We ran HSE06 on orthorhombic strontium tantalum niobium oxide Sr2TaNbO7 (Amm2, orthorhombic) (remark: doubtful: it includes the strain energy of another functional's geometry) and found that its energy of mixing from Sr2Ta2O7 and Sr2Nb2O7 in the Cmcm structure is 0.206 meV/atom.